Computed values

Calculations on randomly placed Si atoms on Ir sites in IrSi (Pnma) (12.0 per 100 lattice sites, or 24% of the Ir sites) with r2SCAN on PBEsol geometries (remark: a cell changed shape, which a film might not allow) yield a N(EF) of 0.20 states/(eV atom).

Calculations on W3Ni2N (P4132) (r2SCAN structure) with HSE06 + Boltzmann transport with a constant mean free path (remark: not checked against measurements) yield a transverse ordinary magnetoresistance Δρ/ρ0 (three-axis mean, B × mean free path = 100 T·nm) of 2.3 %, a transverse ordinary magnetoresistance Δρ/ρ0 (three-axis mean, B × mean free path = 1000 T·nm) of 76 %, a three-axis-averaged longitudinal orbital magnetoresistance at Bλ = 100 T·nm of 1.8 % and a three-axis-averaged longitudinal orbital magnetoresistance at Bλ = 1000 T·nm of 30 %.

Calculations on an H atom (neighbours Ga at 1.61 Å (which has 3 O), Zn at 1.75 Å (3 O); nearest O at 2.53 and 2.66 Å) at interstitial H (charge -1; as H on metal; nearest metals Ga at 1.6 Å, Zn at 1.7 Å, In at 2.9 Å, Zn at 3.0 Å and Zn at 3.5 Å) in amorphous InGaZnO4 with HSE06 on r2SCAN geometries (remark: such values missed their lab check, which had only other elements; a learned potential made the glass; usually not the lowest form at this charge; includes a lasting rearrangement of the glass) yield a ²H quadrupole coupling constant C_Q of 0.057 MHz and a η (EFG) of 0.65.

Calculations on W solute at the Cu(111)∥bcc-Ta(110) CSL interface (one solute atom per 0.78 nm², matched at 14:10 surface cells, rotated by 10.2°, Ta strained by 3.1% and -2.7%) with RPBE (remark: the same calculation in r2SCAN missed its lab check; an idealized interface, with no sites tried inside the Ta; the conductor would break within itself first) yield a Rice-Wang change in work of separation per solute atom, solute on the Ta fracture surface (negative if embrittling) of 0.78 eV.

With r2SCAN + T-matrix and Boltzmann transport, we obtain for a substitutional magnesium impurity at the aluminum site in α-Al2O3 (No. 167) (charge -1, no free-carrier scattering, 1e20 defects/cm³) (remark: this method missed its lab check on dopants that give free carriers) a mean rate of pure mass-difference scattering of phonons by defects at 2 THz of 0.00069 ns⁻¹, a mean rate of pure mass-difference scattering of phonons by defects at 3 THz of 0.0038 ns⁻¹, a mean rate of pure mass-difference scattering of phonons by defects at 4 THz of 0.013 ns⁻¹, a mean rate of pure mass-difference scattering of phonons by defects at 6 THz of 0.098 ns⁻¹, a mean rate of pure mass-difference scattering of phonons by defects at 8 THz of 0.58 ns⁻¹ and a mean rate of pure mass-difference scattering of phonons by defects at 12 THz of 1.1 ns⁻¹.

Calculations on a hydrogen interstitial defect complexed with a hydrogen interstitial defect in monoclinic O2Zr (No. 14) (charge +1, spin 1/2, about C1 symmetry, nucleus: O with 4 Zr at 2.14 to 2.29 Å, 2.14 Å from the atom with the most spin) with HSE06 hybrid DFT (remark: this charge is never the stable one) yield a ¹⁷O A-tensor eigenvalue of smallest magnitude of 6.44 MHz, an intermediate-magnitude principal value of the ¹⁷O hyperfine tensor of 8.87 MHz, a ¹⁷O A-tensor eigenvalue of largest magnitude of -11.5 MHz and a core contribution to the ¹⁷O Fermi contact term of 3.01 MHz.

With r2SCAN+rVV10, we obtain for a C atom (in C6H17HfN2O; bonded to 3 H and N; 3.9 Å above the adsorbate-free surface's top heavy atom) of the adsorbed product of the step O-Hf(NEtMe)3* + H2O → O-Hf(NEtMe)2(OH)* + HNEtMe (earlier: Hf(NEtMe)4 binds at O-H and loses NEtMe as HNEtMe) on silanol-terminated SiO2 (α-cristobalite, (101) face) with 4.9 single ≡Si–OH sites per nm² (coverage 0.61 per nm²) (remark: the product may have lower forms) a min. C-H bond distance of 1.09 Å, a longest C-H bond distance of 1.10 Å and a C-N bond distance of 1.45 Å.

Calculations on an isolated 2.95 nm thick (110) slab of AlRu (No. 221) (14 atomic layers, with 7.9 O atoms/nm² adsorbed in an ordered layer on the top face) with PBEsol on rescaled r2SCAN geometries (remark: functionals differ widely on its moments) yield a N(EF) per atom of the conductor of 0.814 states/(eV atom).

Calculations on HfO2 (No. 14) (baddeleyite structure, axes a < b < c, β = 100°, in uniaxial strain normal to (100), lateral lattice held) with r2SCAN meta-GGA yield a minimum phonon frequency over q-points commensurate with a small supercell at a tensile strain of 6% (excluding acoustic modes at Γ, imaginary given as negative) of 2.58 THz and a minimum phonon frequency over q-points commensurate with a small supercell at a tensile strain of 9% (excluding acoustic modes at Γ, imaginary given as negative) of 2.41 THz.

With PBE0-D3(BJ)//ωB97X-D3(BJ), we obtain for the gas-phase dissociative ionization e⁻ + RuMeF → RuMe⁺ + F + 2 e⁻ (remark: not checked against measurements; a ground state's spin is unsure) a thermodynamic energy threshold E_thr at 0 K of 11.95 eV.

Calculations on an isolated GaN(0001) slab of 10 cation planes built from the P6_3mc wurtzite phase (2×2 cell, with 3 × (F⁻ added on the positive face and H⁺ added on the negative face) per 35 Å² cell) with r2SCAN on r2SCAN+rVV10 geometries (remark: not checked against measurements) yield a surface formation energy (mean of both faces, relative to the crystal and free HF at 0 K) of 0.11 J/m², a total energy referenced to the bulk P63mc wurtzite crystal and isolated HF molecules (T = 0 K) of 11.8 meV per cation and a ΔE per surface charge pair added by HF uptake, vs. the bare slab (negative if favorable) of -4.750 eV.

Calculations on an H atom (neighbours Zn at 1.69 Å (which has 3 O), Zn at 1.74 Å (4 O), In at 2.42 Å (4 O); nearest O at 2.71 and 2.74 Å) at an O vacancy holding one H (charge 0; as H on metal; the missing O was bonded to 1 In and 3 Zn; nearest metals Zn at 1.7 Å, In at 1.9 Å, Zn at 2.1 Å, Zn at 2.6 Å and Zn at 3.5 Å) in a-InGaZnO (In:Ga:Zn = 1:1:2) with LAK on r2SCAN geometries (remark: not checked against measurements; a learned potential made the glass; it may ionize in a larger cell; this form is never the stable one in HSE06) yield a Fermi contact term of the ¹H hyperfine interaction of 107 MHz, a ¹H hyperfine interaction along the principal axis of weakest coupling of 102 MHz, a ¹H A-tensor principal value (middle by absolute value) of 104 MHz and an A_max(¹H) (hyperfine principal value of largest magnitude) of 115 MHz.